DFT results

We ran DFT (PBEsol) on Nb3Co8Al (C2/m) and found that its heat of formation is -0.26 eV/atom.
When TaV₂MoO₆ (#146) is calculated with DFT (r2SCAN) (remark: doubtful: the run may have ended in a false, metastable or unconverged electronic or spin state), the heat of formation is -2.36 eV/atom.
We ran DFT (PBE) on Sr₂TiSnO₆ (#87) and found that its heat of formation is -2.68 eV/atom.
When PbSnO₂ (#119) is calculated with r²SCAN+rVV10, the heat of formation is -1.37 eV/atom.